Simulation summary

## AgAuYMg in F4̄3m
MS1 results
near-Fermi-level density of states (DOS, window half-width ≈ 0.2 eV): 0.544 states/eV per atom
average Fermi velocity: 6.703 10⁵ m/s

## L12 Rh₃Zr in Pm3̄m, Hf_Zr, 1 of 8 replaced
v2-sregTM results
near-Fermi-level density of states (DOS, window half-width ≈ 0.4 eV): 0.880 states/eV per atom

## Cu₂Ti₃O (001) in P4₁32, 5.0-Å-thick slab
r²SCAN+rVV10 results
surface energy: 2.48 J/m2

## TaHfCN in P3m1, Si_C, 1 of 9 replaced
DFT-PBEsol results
near-Fermi-level density of states (DOS, window half-width ≈ 0.4 eV): 0.232 states/eV per atom

## Pb₃TeO₄I₂ in Amm2
DFT (LDA) results
calculated minimum direct energy gap: 2.091 eV

## InSb₅Te₉ in P3m1, In_Sb⁰ (site 3 of 5), 45-atom supercell, elemental reference states
r²SCAN+rVV10 results
E_form: -0.61 eV

## Ca₂CdSbBi (100) in Cmc2₁, 9.3-Å-thick slab
DFT-PBEsol results
mean nearest-neighbour (NN) spacing: 2.940 angstrom
slab thickness d between the centres of the outermost atoms: 7.699 angstrom
smallest interatomic separation: 2.781 angstrom

## Sr2Ca2SbBiO in I4mm, (100) surface, 9.5 Å film
DFT (r2SCAN) results
surface energy: 0.92 J/m2